Simulation summary

| crystal | space group | method | result |
|---|---|---|---|
| ScZrIr | Pnma | r²SCAN | ρλ product along the least favorable axis 23.6 ×10⁻¹⁶ Ω m² |
| Ag2SbTeSe2 | Cmc21 | r²SCAN+rVV10 | ρλ product along the least favorable axis 105 ×10⁻¹⁶ Ω m² |
| Ca2MgAl3 | R-3m | r²SCAN | ρλ product along the least favorable axis 15.2 ×10⁻¹⁶ Ω m² |
| Hf6FeTe2 | P-62m | r²SCAN | ρλ product along the least favorable axis 65.5 ×10⁻¹⁶ Ω m²; spin polarisation of the current 7 % |
| Sr2Pt4In3Bi | P-4m2 | r²SCAN | ρλ product along the least favorable axis 64.5 ×10⁻¹⁶ Ω m² |
| Y6P5S | C2/m | r²SCAN | ρλ product along the least favorable axis 34.8 ×10⁻¹⁶ Ω m² |
| BaSrPt8B2 | P6/mmm | r²SCAN | ρλ product along the least favorable axis 23.8 ×10⁻¹⁶ Ω m² |
| Hf4IrSi | P4/mcc | r²SCAN | ρλ product along the least favorable axis 20.4 ×10⁻¹⁶ Ω m² |
| Zr8Ni3Au | C222 | r²SCAN | ρλ product along the least favorable axis 23.8 ×10⁻¹⁶ Ω m² |
| Ti13Si3 | Pmm2 | r²SCAN | ρλ product along the least favorable axis 42.1 ×10⁻¹⁶ Ω m²; spin polarisation of the current -19 % |
| La2WC2 | P42/mnm | r²SCAN | ρλ product along the least favorable axis 79.4 ×10⁻¹⁶ Ω m² |
| Ba2Pt2Au | C2/c | r²SCAN | ρλ product along the least favorable axis 59.5 ×10⁻¹⁶ Ω m² |
| Sc5Ru3 | P4/mmm | r²SCAN | ρλ product along the least favorable axis 20.3 ×10⁻¹⁶ Ω m² |
| Ca2NiPt2 | Immm | r²SCAN | ρλ product along the least favorable axis 38.2 ×10⁻¹⁶ Ω m² |
| Y3Pt2 | R-3 | r²SCAN | ρλ product along the least favorable axis 29.9 ×10⁻¹⁶ Ω m² |
| TaNbPd6 | Pmm2 | r²SCAN | ρλ product along the least favorable axis 23.6 ×10⁻¹⁶ Ω m² |
| La3Ni3Zn | Cmcm | r²SCAN | ρλ product along the least favorable axis 28.7 ×10⁻¹⁶ Ω m² |
| LaTh3N4 | Cmmm | r²SCAN | ρλ product along the least favorable axis 14.9 ×10⁻¹⁶ Ω m² |
| Sc6GaTe3S2 | C2/m | r²SCAN | ρλ product along the least favorable axis 54.8 ×10⁻¹⁶ Ω m² |
| Ba2Pd4Bi3Sb | P-4m2 | r²SCAN+rVV10 | ρλ product along the least favorable axis 68.2 ×10⁻¹⁶ Ω m² |
| CeCr4Al8 | I4/mmm | r²SCAN | ρλ product along the least favorable axis 62.3 ×10⁻¹⁶ Ω m² |
| Zn13Al3 | Amm2 | r²SCAN | ρλ product along the least favorable axis 13.1 ×10⁻¹⁶ Ω m² |
| Pt9Cu2In | P4/mmm | r²SCAN | ρλ product along the least favorable axis 12.3 ×10⁻¹⁶ Ω m² |
| Ca2TaPt3Ge4 | P-4m2 | r²SCAN | ρλ product along the least favorable axis 110 ×10⁻¹⁶ Ω m² |